First-principles data

formula  space group  system  theory  remark  result
ZrSiO4 (zirconium silicate)  I4_1/amd  aluminum atom occupying a zirconium lattice site (Al(Zr)), Δμi = 0 for all elements, relative to the elemental phases  HSE06  a hybrid suits this metal reservoir poorly; not checked against measurements  formation energy with the Fermi level at midgap 4.45 eV; most stable charge state with the Fermi level at midgap -1 e; defect formation energy ΔHD,q (q = +1, EF = EV) 5.62 eV; defect formation energy ΔHD,q (q = -1, EF = EV) 7.67 eV
Si (silicon)  Fd-3m  interstitial Ta at the Lomer edge dislocation, Burgers vector 1/2⟨110⟩, line along ⟨110⟩, glide plane (001), core structure: 5/7 ring, one defect per 15.4 Å of line  HSE06 on r2SCAN geometries  the same calculation in r2SCAN missed its lab check; the crystal between the cell's cores is strongly sheared  defect–dislocation binding energy at EF = EV + 0.23 eV, positive for attraction 0.94 eV; defect–dislocation binding energy at EF = EV + 0.93 eV, positive for attraction 1.82 eV
amorphous InGaZnO4  -  Zn atom (bonded to 4 O; 2.67 Å from the defect) at an O vacancy (charge +2; the missing O was bonded to 1 Ga and 3 Zn; nearest metals Zn at 2.1 Å, Zn at 2.6 Å, Zn at 2.7 Å, Ga at 2.9 Å and In at 3.5 Å)  r²SCAN  not checked against measurements; a learned potential made the glass; without the cell's charged background, about 0.2 eV higher per unit of positive charge; with the core hole its sign may differ  initial-state zinc 1s core-electron binding energy minus its mean value in the film without defects 0.49 eV; initial-state ΔBE(Zn 1s) vs. the same atom without the defect 0.29 eV
an extra In atom in amorphous SiBCN with 8% H  -  charge +3, Fermi level at mid-gap, mean over cells' lowest sites  HSE06 on r2SCAN geometries  not checked against measurements; the glass is a bond-switching model; the guest binds to a flaw of the glass in some cells; the glass settled further in some cells  solution energy relative to a free In atom -0.17 eV
bare Ru(0001)  -  F atom (bonded to W; F-W 1.88 Å) of intact adsorbed WF6, coverage 0.99 per nm²  PBEsol ΔSCF on r2SCAN+rVV10 geometries  not checked against measurements  F 1s BE shift (after adding the work function of the surface without adsorbates, reference: F attached to W in WF6 vapor) -4.71 eV
Mo (molybdenum)  Im-3m  Cd on Mo's site at the top of the slip by 1/2[11-1] on (112)  r²SCAN  not checked against measurements  segregation energy at the site closest to the fault plane (negative = bound) -0.849 eV
CHCHCHCHCHCHCHCH/Cu(111)  -  -  RPBE//rev-vdW-DF2  the same calculation in rev-vdW-DF2 missed its lab check  reaction energy of formation from gaseous CH4 and gaseous H2 12.92 eV
4H-SiC  P63mc  B on Si's site next to interstitial O, 4H polytype, charge 0, spin 1/2, on the hexagonal site of Si, about C1 symmetry  DD-PBE0 on HSE06 geometries  -  integrated spin density summed over all B sites 0.02 electrons; integrated spin density summed over all C sites 0.84 electrons; integrated spin density summed over all O sites 0.07 electrons; integrated spin density summed over all Si sites 0.07 electrons
amorphous 1:3:2 indium-gallium-zinc oxide  -  Zn atom (bonded to 5 O; 2.42 Å from the defect) at interstitial H (charge -1; as a hydroxyl; nearest metals Zn at 2.4 Å, In at 2.7 Å, Ga at 2.7 Å, Zn at 2.7 Å and In at 2.8 Å)  LAK on r2SCAN geometries  such values missed their lab check; a learned potential made the glass; metals trap two of the electrons, and in HSE06 such forms are almost never as stable as charge +1; includes a lasting rearrangement of the glass  C_Q(⁶⁷Zn) 18.8 MHz
alpha-quartz silica  -  sodium in an interstitial position (Na(i))  r2SCAN with HSE06 band edges  a lower state may be missing; a further charge may be stable  q_max (stable charge states) 1 e; lower limit of the stable charge states 0.00 e
hydrogenated amorphous silicon nitride (SiN:H) with 20% H (modelled as Si44N62H26)  -  one Xe atom, at one cell's bottleneck, in a ring of 8 Si and 8 N atoms, centred 1.27 Å from the nearest atom of the undisturbed glass, closest contact Xe to H 2.46 Å  r2SCAN+rVV10  not checked against measurements; the glass is a bond-switching model  Ea for permeation (highest transition state on the easiest route through the glass vs. the free gas) 5.30 eV; bottleneck energy of the easiest diffusion path through the glass, relative to the most stable site 4.34 eV; ΔE_ZPE for the barrier to permeation 0.02 eV
HfO2 (hafnium oxide)  Pca2_1  fluorine–titanium complex (F(O)–Ti(Hf)), lowest-energy configuration for each charge state  HSE06  not checked against measurements  formation enthalpy change ΔHf of the defect (q = +1, EF = E_VBM) at -1.5% hydrostatic volumetric strain -84 meV; formation enthalpy change ΔHf of the defect (q = +1, EF = E_VBM) at +1.5% hydrostatic volumetric strain 61 meV; change in defect formation energy at -2% biaxial strain in the (001) plane for charge state +1, with the Fermi level at the VBM -160 meV; change in defect formation energy at +2% biaxial strain in the (001) plane for charge state +1, with the Fermi level at the VBM 32 meV; ΔEf (q = +1, EF = E_VBM) at -1% strain under uniaxial stress along [100] 13 meV; ΔEf (q = +1, EF = E_VBM) at +1% strain under uniaxial stress along [100] -25 meV
bare Co(0001)  -  reaction Ta(NMe2)5 → Ta(NMe2)4* + NMe2* (Ta(NMe2)5 = pentakis(dimethylamido)tantalum), 0.84 nm² cell, gas at 10 Pa  transition-state theory on rev-vdW-DF2//r2SCAN+rVV10  this method missed its lab check on sticking probabilities; crowded by its periodic images; the product can fall back, so it assumes a further step that takes 1 s; with estimated vibrations  log10(net TOF / s⁻¹) at 150 °C, without competing reactions -3.7; log10(net TOF / s⁻¹) at 250 °C, without competing reactions -6.1; log10(net TOF / s⁻¹) at 350 °C, without competing reactions -7.8; log10(net TOF / s⁻¹) at 450 °C, without competing reactions -8.9
Be/Zr co-substituted wurtzite GaN with cation-site fractions of 16.7% Be and 16.7% Zr  -  stress-free, Ga32Be8Zr8N48 SQS supercell, one configuration  r2SCAN+rVV10  -  effective coordination number around N 3.9; average bond distance of N to its bonded neighbors 1.939 angstrom
La2H5  I41/amd  r2SCAN structure  r²SCAN  -  average carrier speed at the Fermi level 4.26 ×10⁵ m/s
surface reaction SiFI2(a) → SiFI(a) + I(a) on the Si termination of hexagonal MoSi2(10-11)  -  -  RPBE//rev-vdW-DF2  not checked against measurements; an adsorbate has partly split; the surface itself rearranges  ΔrE for separately adsorbed species -0.58 eV